Crystal; Symmetry; System; Functional; Remark; Result; experimental value
tetragonal CaAgSb; P4/nmm; -; r2SCAN+rVV10; -; formation energy -0.78 eV per atom; -
rhombohedral YAlO3 (yttrium orthoaluminate); R-3c; -; r2SCAN; -; formation energy -3.61 eV per atom; YAlO3 (perovskite, Pnma): formation enthalpy = -1813.4 kJ/mol (298 K)
rhombohedral CaAlGeH; R-3m; -; HSE06; -; calculated E_gap 0.43 eV; -
orthorhombic KVO2(OH)2 (potassium dihydrogen vanadate); P212121; -; r2SCAN; -; cell volume per atom 13.4 Å^3/atom; -
monoclinic Ti3Nb2Ge3; P21/m; -; r2SCAN; -; total magnetic moment per atom 0.00 μB per atom; -
Si, doped with 10^19.55 cm⁻³ Ga, grown at 900 °C; -; -; VASP (PBEsol); in holes, at the solubility limit; common logarithm of the doping limit per cubic centimetre 19.88; -
tetragonal Ti2Pt3Al8; P4/mmm; -; r2SCAN; -; cell volume per atom 16.9 Å^3/atom; -
rhombohedral CuMg2O2Cl; R-3m; -; HSE06; -; calculated smallest direct band-gap energy E_g,dir 4.25 eV; -
orthorhombic Ag2ZnI4 (silver tetraiodozincate); Fddd; -; HSE06; -; calculated smallest direct band-gap energy E_g,dir 2.66 eV; -
β1-PdZn; -; -; r2SCAN; -; total magnetic moment per atom 0.00 μB per atom; -
tetragonal ThMn2Ge2; I4/mmm; -; r2SCAN; -; "maximum on-site magnetic moment 3.60 μB; net magnetization 0.00 T; absolute DOS spin polarization at E_F 0.0 %; energetic preference for ferromagnetism over the lowest-lying alternative ordering -135 meV per magnetic atom"; ThMn2Ge2 (phase not stated): ordered moment = 1.8 μB (for Mn, 80 K, approximate, common to the compound series, neutron diffraction)
three-coordinated O vacancy next to Si and Sr dopants in HfO2 (Δμ(O) = −3 eV); -; -; VASP (PBEsol, Makov-Payne); -; "E_relax for the first trapped electron 1.43 eV; optical detrapping energy of the first captured electron 2.07 eV; effective electron correlation energy U -0.438 eV; E_b 3.03 eV"; -
Ru: the Ru(0001) surface with 1 F and 2 H added, structure 8b4a5c; -; -; r2SCAN; -; total energy change from the initial state -3.38 eV; -
monoclinic AlTe2; C2/m; -; r2SCAN+rVV10; -; calculated E_gap 0.23 eV; -
monoclinic Ce(NH2)N; P21/m; -; r2SCAN+rVV10; -; cell volume per atom 10.0 Å^3/atom; -
cubic MgRu2Sb; Fm-3m; (1 1 0) slab; RPBE; -; RPBE molecular adsorption energy of N2 -0.60 eV; -
GaAs, doped with 10^18.83 cm⁻³ Be, grown at 800 °C with anion share 0.52; -; -; HSE (33% exact exchange) defect energies in mass action; -; "log10 p (cm^-3) 18.83; base-10 logarithm of the compensating charge per cubic centimeter 13.49; solid solubility as log10(atoms/cm³) 20.01; supersaturation expressed as a chemical potential difference -0.522 eV"; -
orthorhombic LaRhGe; Pnma; -; r2SCAN; -; "ρ_calc 7.79 g/cm³; energy relative to competing phases 47 meV atom⁻¹; cohesion energy 5.35 eV per atom; density of states at the Fermi level 0.26 per eV per atom"; -
Ag3RhCl6; P-31c; -; r2SCAN; -; cell volume per atom 22.4 Å^3/atom; -
hexagonal CsTa3Se6; P-62m; (0001) slab; PBE; -; E_vac − E_F 1.85 eV; -
LiHf2; P-3m1; -; r2SCAN+rVV10; -; cell volume per atom 21.9 Å^3/atom; -
B3 beryllium selenide; -; H interstitial defect; the study of a defect (r2SCAN, against HSE06's band edges); -; defect formation energy (DFE) with E_F at the center of the band gap, under defect-favoring growth conditions 2.72 eV; -
rhombohedral Li2Ca2O3; R-3m; -; r2SCAN; -; cell volume per atom 11.4 Å^3/atom; -
GeO2 grown at 750 °C (anion share 1) with N at a doping level of 10^15.5 cm⁻³; -; -; VASP (PBEsol); -; acceptor ionization energy 0.883 eV; -